Calculated properties

InTa4C2As in P-6m2 by r2SCAN meta-GGA → absorption of a small sphere in water (400 to 700 nm) 12 μm²/μm³, absorption of a small sphere in water (700 to 1350 nm) 6.1 μm²/μm³
Ni3Sr2 in Cmce by r2SCAN meta-GGA → absorption of a small sphere in water (400 to 700 nm) 19 μm²/μm³, absorption of a small sphere in water (700 to 1350 nm) 5.2 μm²/μm³
ZnRh4Hf2Sc in R-3m by r2SCAN meta-GGA → absorption of a small sphere in water (400 to 700 nm) 15 μm²/μm³, absorption of a small sphere in water (700 to 1350 nm) 7.5 μm²/μm³
AgCuSc2 in P4/mmm by r2SCAN meta-GGA → absorption of a small sphere in water (400 to 700 nm) 26 μm²/μm³, absorption of a small sphere in water (700 to 1350 nm) 10 μm²/μm³
Ga16Rh7Hf6 in Fm-3m by r2SCAN meta-GGA → absorption of a small sphere in water (400 to 700 nm) 13 μm²/μm³, absorption of a small sphere in water (700 to 1350 nm) 6.1 μm²/μm³
Sc6Mg2CS in Fm-3m by r2SCAN meta-GGA → absorption of a small sphere in water (400 to 700 nm) 19 μm²/μm³, absorption of a small sphere in water (700 to 1350 nm) 5.6 μm²/μm³
MnMo3Ta4 in P4/mmm by r2SCAN meta-GGA → absorption of a small sphere in water (400 to 700 nm) 12 μm²/μm³, absorption of a small sphere in water (700 to 1350 nm) 4.7 μm²/μm³
Ga2Pd5Ca3 in P4/mbm by r2SCAN meta-GGA → absorption of a small sphere in water (400 to 700 nm) 36 μm²/μm³, absorption of a small sphere in water (700 to 1350 nm) 4.1 μm²/μm³
Ag3LaSi2 in C2/m by r2SCAN meta-GGA → absorption of a small sphere in water (400 to 700 nm) 17 μm²/μm³, absorption of a small sphere in water (700 to 1350 nm) 7.1 μm²/μm³
Ca2PtZn5 in Cmcm by r2SCAN meta-GGA → absorption of a small sphere in water (400 to 700 nm) 20 μm²/μm³, absorption of a small sphere in water (700 to 1350 nm) 3.5 μm²/μm³
Zn8RhSc3 in R3m by r2SCAN meta-GGA → absorption of a small sphere in water (400 to 700 nm) 16 μm²/μm³, absorption of a small sphere in water (700 to 1350 nm) 5.2 μm²/μm³
Pd3Te in Fm-3m by r2SCAN meta-GGA → absorption of a small sphere in water (400 to 700 nm) 19 μm²/μm³, absorption of a small sphere in water (700 to 1350 nm) 7.4 μm²/μm³
Ga3Y2 in Fdd2 by r2SCAN meta-GGA → absorption of a small sphere in water (400 to 700 nm) 15 μm²/μm³, absorption of a small sphere in water (700 to 1350 nm) 4.7 μm²/μm³
SnCaSb2 in I4/mcm by r2SCAN+rVV10 → absorption of a small sphere in water (400 to 700 nm) 8.2 μm²/μm³, absorption of a small sphere in water (700 to 1350 nm) 2.6 μm²/μm³
In5Rh6Nb in Cmmm by r2SCAN meta-GGA → absorption of a small sphere in water (400 to 700 nm) 13 μm²/μm³, absorption of a small sphere in water (700 to 1350 nm) 4.3 μm²/μm³
TiTaCr in Imma by r2SCAN meta-GGA → absorption of a small sphere in water (400 to 700 nm) 11 μm²/μm³, absorption of a small sphere in water (700 to 1350 nm) 3.3 μm²/μm³